{"formula": "monoclinic C3H6O2", "sg": "P21/c", "xc": "r²SCAN+rVV10", "electron effective mass [m0]": 2.50}
{"formula": "orthorhombic BaCuScSeS2", "sg": "Cmcm", "xc": "r2SCAN", "electron effective mass [m0]": 0.81}
{"formula": "hexagonal W2MoTe4Se2", "sg": "P-6m2", "xc": "r²SCAN+rVV10", "electron effective mass [m0]": 0.68}
{"formula": "SrThN2", "sg": "P63/mmc", "xc": "r2SCAN", "electron effective mass [m0]": 0.54}
{"formula": "orthorhombic Ba5V2O4S8", "sg": "Cmce", "xc": "r2SCAN", "electron effective mass [m0]": 4.00}
{"formula": "cubic Rb2NaScAt6", "sg": "Fm-3m", "xc": "r²SCAN+rVV10", "electron effective mass [m0]": 2.60}
{"formula": "monoclinic NpOBr2", "sg": "Cm", "xc": "r²SCAN+rVV10", "electron effective mass [m0]": 7.70}
{"formula": "monoclinic K(NH3)OH", "sg": "C2/m", "xc": "r²SCAN+rVV10", "electron effective mass [m0]": 0.50}
{"formula": "ErPtSb", "sg": "F-43m", "xc": "r2SCAN", "electron effective mass [m0]": 0.06}
{"formula": "monoclinic La2CdPtO6", "sg": "P21/c", "xc": "r2SCAN", "electron effective mass [m0]": 1.40}
{"formula": "orthorhombic ordered Rb0.5Li0.5YSe2", "sg": "Cmcm", "xc": "r²SCAN+rVV10", "electron effective mass [m0]": 0.55}
{"formula": "C16H20N2", "sg": "P21/c", "xc": "r²SCAN+rVV10", "electron effective mass [m0]": 2.60}